Computed values

According to rev-vdW-DF2, the reaction Mo(CH3)Cl3* → MoCl3* + CH3* on Mo(110) (remark: further bonds break past the saddle) has a TS Mo···C distance (bond cleavage) of 2.33 Å, an abs(ν_imag) at the TS, rigid slab of 75 cm^-1, a net Bader charge on the adsorbate in the activated complex of -1.51 e and a ZPE(TS) − ZPE(reactant state) of -0.03 eV.